Simulation summary

Calculations on CaF$_2$ (calcium fluoride) in Pnnm with r²SCAN yield a relative energy (fluorite-type polymorph taken as zero) of 82.95 meV/atom.